Calculated properties

Compound  Symmetry  System  Functional  Result
Ti2N2O  Cmc2_1, orthorhombic  +1.2% shear strain between [100] and [001]  DFT (LDA)  calculated Eg 2.0 eV
LiCNS  P63mc  -  DFT-PBE  frequency of the lowest Γ-point optical mode (negative values denote imaginary frequencies) 30.61 cm-1
TaNbW2Si8  Cmm2, orthorhombic  Cmm2 order with 50% unlike pairs  PET-OMAD-S (machine-learned potential)  cell volume per atom 14 Å3/atom
InGaAlP3  Cm, monoclinic  +1.5% biaxial strain in the (100) plane  DFT-PBE  cell volume per atom 23 Å3/atom